DFT-LDA gives tetragonal CaZnSi3 [I4mm] a calculated bandgap energy of 0.00 eV.
HSE06 hybrid DFT predicts that tetragonal ordered Cd0.25Hg0.25Zn0.5Se [P-42m] (at the lattice parameters of CdHgZn2S4) (remark: without LO-TO splitting) has a highest Γ-point phonon frequency of 260 1/cm.